Crystal  System  Functional  Remark  Result
the gas-phase reaction Co(acac)(CO)2 → Co(CO)2 + acac  acac: acetylacetonato  CCSD(T)//PBE0-D3(BJ)  not checked against measurements; a ground state's spin is unsure  bond dissociation enthalpy at 298 K 354.2 kJ mol⁻¹
gas-phase reaction BMe2(hmds) → BMe2 + hmds  hmds: bis(trimethylsilyl)amido  r2SCAN-D4//PBE0-D3(BJ)  not checked against measurements  bond dissociation enthalpy at 298 K 494.6 kJ mol⁻¹
gas-phase reaction Ti(SiH3)(OMe)3 → Ti(OMe)3 + SiH3  -  r2SCAN-D4//PBE0-D3(BJ)  not checked against measurements  bond dissociation enthalpy at 298 K 205.1 kJ mol⁻¹
gas-phase reaction SiH3(OiPr) → SiH2(OiPr) + H  -  r2SCAN-D4//PBE0-D3(BJ)  -  bond dissociation enthalpy at 298 K 365.2 kJ mol⁻¹
gas-phase reaction La(mmp)3 → La(mmp)2 + mmp  mmp: 1-methoxy-2-methyl-2-propoxo  ωB97M-V//PBE0-D3(BJ)  not checked against measurements; the functionals disagree widely  bond dissociation enthalpy at 298 K 535.5 kJ mol⁻¹; ΔG (298 K, 1 bar) 473 kJ mol⁻¹; ΔG (500 K, 1 bar) 428 kJ mol⁻¹; ΔG (700 K, 1 bar) 384 kJ mol⁻¹
gas-phase reaction SiMe3(dmae) → SiMe3 + dmae  dmae: 2-dimethylaminoethoxo  r2SCAN-D4//PBE0-D3(BJ)  not checked against measurements  bond dissociation enthalpy at 298 K 432.6 kJ mol⁻¹
gas-phase reaction Hf(MeCp)(OMe)3 → Hf(MeCp)(OMe)2 + OMe  -  r2SCAN-D4//PBE0-D3(BJ)  not checked against measurements  bond dissociation enthalpy at 298 K 442.5 kJ mol⁻¹
the gas-phase reaction CoCp(CO)(SMe2) → CoCp(SMe2) + CO  -  PBE0-D3(BJ)  this method missed its lab check; a ground state's spin is unsure  bond dissociation enthalpy at 298 K 128.3 kJ mol⁻¹; reaction entropy at 298 K and 1 bar 185 J/(mol K)
gas-phase reaction Ru(CO)3 → Ru(CO)2 + CO  -  PBE0-D3(BJ)  this method missed its lab check; a ground state's spin is unsure  bond dissociation enthalpy at 298 K 173.7 kJ mol⁻¹; reaction entropy at 298 K and 1 bar 142 J/(mol K)
gas-phase reaction Cu(iPr-fmd)2 → Cu(iPr-fmd) + iPr-fmd  iPr-fmd: N,N'-diisopropylformamidinato  PBE0-D3(BJ)  not checked against measurements  bond dissociation enthalpy at 298 K 271.2 kJ mol⁻¹; reaction entropy at 298 K and 1 bar 218 J/(mol K)
gas-phase reaction RhCl(cod) → RhCl + cod  cod: 1,5-cyclooctadiene  r2SCAN-D4//PBE0-D3(BJ)  not checked against measurements; spin-orbit coupling is treated only roughly  bond dissociation enthalpy at 298 K 371.0 kJ mol⁻¹
gas-phase reaction CuCp(SMe2) → CuCp + Me2S  -  ωB97M(2)//PBE0-D3(BJ)  this method missed its lab check  bond dissociation enthalpy at 298 K 181.9 kJ mol⁻¹
gas-phase reaction IrF3 → IrF2 + F  -  ωB97M-V//PBE0-D3(BJ)  not checked against measurements  bond dissociation enthalpy at 298 K 293.1 kJ mol⁻¹; ΔG (298 K, 1 bar) 260 kJ mol⁻¹; ΔG (500 K, 1 bar) 238 kJ mol⁻¹; ΔG (700 K, 1 bar) 214 kJ mol⁻¹
gas-phase reaction Si(OiPr)4 → Si(OiPr)3 + OiPr  -  ωB97M-V//PBE0-D3(BJ)  not checked against measurements  bond dissociation enthalpy at 298 K 537.7 kJ mol⁻¹; ΔG (298 K, 1 bar) 473 kJ mol⁻¹; ΔG (500 K, 1 bar) 427 kJ mol⁻¹; ΔG (700 K, 1 bar) 380 kJ mol⁻¹
gas-phase reaction Fe(CO)4(CNMe) → Fe(CO)4 + CNMe  CNMe: methyl isocyanide  CCSD(T)//PBE0-D3(BJ)  a ground state's spin is unsure; a large T1 diagnostic  bond dissociation enthalpy at 298 K 212.7 kJ mol⁻¹
gas-phase reaction TaCl4(SH) → TaCl4 + SH  -  CCSD(T)//PBE0-D3(BJ)  not checked against measurements  bond dissociation enthalpy at 298 K 276.2 kJ mol⁻¹
gas-phase reaction Te(OH)2 → Te(OH) + OH  -  PBE0-D3(BJ)  not checked against measurements  bond dissociation enthalpy at 298 K 277.4 kJ mol⁻¹; reaction entropy at 298 K and 1 bar 149 J/(mol K)
gas-phase reaction PdCp2 → PdCp + Cp  -  ωB97M(2)//PBE0-D3(BJ)  not checked against measurements; a ground state's spin is unsure; a structure keeps a stray imaginary mode  bond dissociation enthalpy at 298 K 264.6 kJ mol⁻¹
gas-phase reaction Ti(MeCp)Me3 → Ti(MeCp)Me2 + Me  -  r2SCAN-D4//PBE0-D3(BJ)  -  bond dissociation enthalpy at 298 K 237.1 kJ mol⁻¹
the gas-phase reaction YCl2(SMe) → YCl2 + SMe  -  r2SCAN-D4//PBE0-D3(BJ)  not checked against measurements  bond dissociation enthalpy at 298 K 355.9 kJ mol⁻¹
gas-phase reaction Sn(OiPr)4 → Sn(OiPr)3 + OiPr  -  ωB97M-V//PBE0-D3(BJ)  not checked against measurements  bond dissociation enthalpy at 298 K 325.0 kJ mol⁻¹; ΔG (298 K, 1 bar) 263 kJ mol⁻¹; ΔG (500 K, 1 bar) 218 kJ mol⁻¹; ΔG (700 K, 1 bar) 174 kJ mol⁻¹
the gas-phase reaction Se(OH) → Se + OH  -  PBE0-D3(BJ)  not checked against measurements  bond dissociation enthalpy at 298 K 274.5 kJ mol⁻¹; reaction entropy at 298 K and 1 bar 108 J/(mol K)
gas-phase reaction SiCl4(CO) → SiCl4 + CO  -  CCSD(T)//PBE0-D3(BJ)  not checked against measurements; a ligand is only loosely held  bond dissociation enthalpy at 298 K 0.8 kJ mol⁻¹
the gas-phase reaction GaMe2(dmp) → GaMe2 + dmp  dmp: 3-dimethylaminopropyl  r2SCAN-D4//PBE0-D3(BJ)  not checked against measurements  bond dissociation enthalpy at 298 K 349.9 kJ mol⁻¹
the gas-phase reaction TaCl5(NCMe) → TaCl5 + MeCN  NCMe: acetonitrile  CCSD(T)//PBE0-D3(BJ)  not checked against measurements  bond dissociation enthalpy at 298 K 78.7 kJ mol⁻¹
gas-phase reaction GaH2Br → GaHBr + H  -  PBE0-D3(BJ)  not checked against measurements  bond dissociation enthalpy at 298 K 310.9 kJ mol⁻¹; reaction entropy at 298 K and 1 bar 121 J/(mol K)
gas-phase reaction ZrCl3(dmae) → ZrCl3 + dmae  dmae: 2-dimethylaminoethoxo  ωB97M-V//PBE0-D3(BJ)  not checked against measurements  bond dissociation enthalpy at 298 K 543.6 kJ mol⁻¹; ΔG (298 K, 1 bar) 481 kJ mol⁻¹; ΔG (500 K, 1 bar) 438 kJ mol⁻¹; ΔG (700 K, 1 bar) 397 kJ mol⁻¹
gas-phase reaction AlMe2Cl(py) → AlMe2Cl + pyridine  py: pyridine  CCSD(T)//PBE0-D3(BJ)  -  bond dissociation enthalpy at 298 K 127.6 kJ mol⁻¹
gas-phase reaction Hf(NH2)4 → Hf(NH2)3 + NH2  -  PBE0-D3(BJ)  not checked against measurements  bond dissociation enthalpy at 298 K 424.6 kJ mol⁻¹; reaction entropy at 298 K and 1 bar 155 J/(mol K)
gas-phase reaction GeCl2(py) → GeCl2 + pyridine  py: pyridine  r2SCAN-D4//PBE0-D3(BJ)  not checked against measurements  bond dissociation enthalpy at 298 K 99.0 kJ mol⁻¹
the gas-phase reaction IrH(PF3)4 → IrH(PF3)3 + PF3  -  ωB97M(2)//PBE0-D3(BJ)  not checked against measurements  bond dissociation enthalpy at 298 K 174.9 kJ mol⁻¹
gas-phase reaction Cu(hfac)(OH2) → Cu(hfac) + H2O  hfac: hexafluoroacetylacetonato  ωB97M(2)//PBE0-D3(BJ)  this method missed its lab check  bond dissociation enthalpy at 298 K 88.9 kJ mol⁻¹